At the HSE06+D3(BJ) level, the V_{Se}⁰ defect (site 7 of 7) in Ga4Al4Se7S (P3m1, trigonal) (48-atom supercell) shows a calculated largest eigenvalue gap in the neighborhood of the Fermi level of 1.179 eV and a calculated energy separation between the highest filled and lowest empty states of 1.179 eV. According to r²SCAN, RuIr (I4_1/amd, tetragonal) has an atomic volume of 13.9 A^3/atom. According to vdW-DF2, SrLa7 (Immm) has a DOS within ~0.2 eV of EF of 1.680 states/eV per atom. At the r2SCAN+SOC level, the (100) LaRh2P2 surface (P4/nmm, tetragonal) (thickness t = 6.2 Å) shows a vacuum work function of 3.74 eV. At the r2SCAN+D3(BJ) level, Au substituting for Nb in 2H-NbS2 (P63/mmc) (1 in 8) shows an a-axis lattice constant of 3.350 Å, a unit-cell parameter c of 12.06 Å, a ⟨dNN⟩ (dopant site, 6-fold coordination) of 2.561 Å and a relative variation of the volume per atom of 1.824 %. At the r2SCAN+D3(BJ) level, the V_{Mo}⁰ defect (site 2 of 3) in Zr2TiMo3N6 (P312, trigonal) (36-atom supercell) shows a DOS within ~0.4 eV of EF of 0.352 states/eV per atom. At the r²SCAN level, the Zn_{Pt} defect in La2PtPd5 (Pbam, orthorhombic) (substitution level 1/4) shows a DOS within ~0.4 eV of EF of 0.211 states/eV per atom. At the WC level, vanadium substituting for zinc in rock-salt zinc(II) oxide (Fm-3m, cubic) (doped with 12.5% vanadium) (remark: doubtful: the moment doesn't fit the electron count, so bands are partly filled on this k-mesh) shows a total magnetic moment per cell of 2.76 μB and a highest spin moment of any atom of 2.288 μB.